Calculated properties

Calculations on Cu5Zn4Ga (C2/m) with DFT (r2SCAN) yield an energy width of the hyperbolic regime of 0.00 eV, a C* of 11, a CIE L* of 76, an a* (redness/greenness) of 10, a colour coordinate b* of -3 and a minimum plasma frequency over polarization directions of 8.86 eV.
With DFT (r2SCAN), we obtain for FeSi2 (P4/mmm) an energy width of the hyperbolic regime of 0.00 eV, a C* of 2, a CIE L* of 73, an a* (redness/greenness) of 0.00, a colour coordinate b* of 2 and an α_sol (flat surface) of 57 %.
Calculations on Pt2PdSi (Cmcm) with DFT (r2SCAN) yield an energy width of the hyperbolic regime of 0.00 eV, a C* of 4, a CIE L* of 78, an a* (redness/greenness) of 2, a colour coordinate b* of 3 and a minimum plasma frequency over polarization directions of 4.92 eV.
With DFT (r2SCAN), we obtain for NiSb2 (nickel diantimonide) (Pa-3) an energy width of the hyperbolic regime of 0.00 eV, a C* of 2, a CIE L* of 84, an a* (redness/greenness) of 2, a colour coordinate b* of -1 and a minimum plasma frequency over polarization directions of 2.76 eV.
Calculations on YMg2Pt (Fm-3m) with DFT (r2SCAN) yield an energy width of the hyperbolic regime of 0.00 eV, a C* of 6, a CIE L* of 76, an a* (redness/greenness) of 6, a colour coordinate b* of -2 and a minimum plasma frequency over polarization directions of 4.33 eV.
Calculations on AcSbTe2 (Amm2) with DFT (r2SCAN) yield an energy width of the hyperbolic regime of 2.22 eV, a C* of 28, a CIE L* of 79, an a* (redness/greenness) of -2, a colour coordinate b* of 28 and a minimum plasma frequency over polarization directions of 0.23 eV.
With DFT (r2SCAN), we obtain for CaNiGe2 (Cmcm) an energy width of the hyperbolic regime of 0.00 eV, a C* of 6, a CIE L* of 70, an a* (redness/greenness) of 5, a colour coordinate b* of 4 and a minimum plasma frequency over polarization directions of 3.96 eV.
Calculations on SrCuGa (P-6m2) with DFT (r2SCAN) yield an energy width of the hyperbolic regime of 0.00 eV, a C* of 3, a CIE L* of 84, an a* (redness/greenness) of 0.00, a colour coordinate b* of 3 and a minimum plasma frequency over polarization directions of 5.29 eV.
Calculations on Mg5Pd8Pt11 (P4/mmm) with DFT (r2SCAN) yield an energy width of the hyperbolic regime of 0.00 eV, a C* of 4, a CIE L* of 84, an a* (redness/greenness) of 2, a colour coordinate b* of 3 and a minimum plasma frequency over polarization directions of 2.44 eV.
Calculations on orthorhombic nickel germanide with DFT (r2SCAN) yield an energy width of the hyperbolic regime of 0.00 eV, a C* of 6, a CIE L* of 79, an a* (redness/greenness) of 0.00, a colour coordinate b* of 6 and a minimum plasma frequency over polarization directions of 4.61 eV.
Calculations on SrPtIn2 (Cmcm) with DFT (r2SCAN) yield an energy width of the hyperbolic regime of 0.00 eV, a C* of 5, a CIE L* of 76, an a* (redness/greenness) of 3, a colour coordinate b* of -4 and a minimum plasma frequency over polarization directions of 3.42 eV.
Calculations on BaBiTe3 (P4/nmm) with DFT (r2SCAN) yield an energy width of the hyperbolic regime of 1.01 eV, a C* of 6, a CIE L* of 82, an a* (redness/greenness) of -3, a colour coordinate b* of 5 and a minimum plasma frequency over polarization directions of 0.09 eV.
With r²SCAN+rVV10, we obtain for Hf3PdN (Cmcm) an energy width of the hyperbolic regime of 0.00 eV, a C* of 5, a CIE L* of 78, an a* (redness/greenness) of 0.00, a colour coordinate b* of 5 and a minimum plasma frequency over polarization directions of 2.88 eV.
With r²SCAN+D4, we obtain for Bi2Ti2PoS4 (P-6m2) an energy width of the hyperbolic regime of 0.98 eV, a C* of 5, a CIE L* of 74, an a* (redness/greenness) of 5, a colour coordinate b* of 0.00 and a minimum plasma frequency over polarization directions of 0.44 eV.
With DFT (r2SCAN), we obtain for Th2B (R-3m) an energy width of the hyperbolic regime of 0.00 eV, a C* of 3, a CIE L* of 82, an a* (redness/greenness) of 2, a colour coordinate b* of 2 and a minimum plasma frequency over polarization directions of 4.19 eV.
With DFT (r2SCAN), we obtain for Mg3In (P63/mmc) an energy width of the hyperbolic regime of 0.00 eV, a C* of 2, a CIE L* of 93, an a* (redness/greenness) of 0.00, a colour coordinate b* of -2 and a minimum plasma frequency over polarization directions of 6.81 eV.
With DFT (r2SCAN), we obtain for YNi2P2 (I4/mmm) an energy width of the hyperbolic regime of 0.00 eV, a C* of 1, a CIE L* of 72, an a* (redness/greenness) of 1, a colour coordinate b* of 0.00 and a minimum plasma frequency over polarization directions of 4.04 eV.
With DFT (r2SCAN), we obtain for NbS3 (niobium trisulfide) (P21/m) an energy width of the hyperbolic regime of 1.36 eV, a C* of 13, a CIE L* of 68, an a* (redness/greenness) of -1, a colour coordinate b* of 13 and a minimum plasma frequency over polarization directions of 1.64 eV.
With DFT (r2SCAN), we obtain for Mg3Ag12Cd3Al2 (R32) an energy width of the hyperbolic regime of 0.00 eV, a C* of 1, a CIE L* of 91, an a* (redness/greenness) of 0.00, a colour coordinate b* of 1 and a minimum plasma frequency over polarization directions of 4.14 eV.
With DFT (r2SCAN), we obtain for TiIr3B (Pm-3m) an energy width of the hyperbolic regime of 0.00 eV, a C* of 6, a CIE L* of 79, an a* (redness/greenness) of 0.00, a colour coordinate b* of -6 and a minimum plasma frequency over polarization directions of 2.99 eV.
With DFT (r2SCAN), we obtain for CaRhSi (Pnma) an energy width of the hyperbolic regime of 0.00 eV, a C* of 8, a CIE L* of 73, an a* (redness/greenness) of 5, a colour coordinate b* of 7 and a minimum plasma frequency over polarization directions of 2.70 eV.
With DFT (r2SCAN), we obtain for CoPdO2 (palladium cobaltate) (P63/mmc) an energy width of the hyperbolic regime of 0.52 eV, a C* of 2, a CIE L* of 67, an a* (redness/greenness) of 2, a colour coordinate b* of -2 and a minimum plasma frequency over polarization directions of 0.17 eV.
With DFT (r2SCAN), we obtain for Th2RuI2 (P-3m1) an energy width of the hyperbolic regime of 0.00 eV, a C* of 7, a CIE L* of 67, an a* (redness/greenness) of -4, a colour coordinate b* of 6 and a minimum plasma frequency over polarization directions of 0.20 eV.
With DFT (r2SCAN), we obtain for Sr3Al4Ge4 (Immm) an energy width of the hyperbolic regime of 0.00 eV, a C* of 7, a CIE L* of 71, an a* (redness/greenness) of -2, a colour coordinate b* of -7 and a minimum plasma frequency over polarization directions of 2.73 eV.